Computed values

formula  symmetry  method  volume [A^3/atom]
Mg2Mn2S3Se  C2/m  SevenNet-0 (machine-learned potential)  18.2
InAl$_4$PAs$_4$  Imm2, no. 44  r²SCAN-L  23.4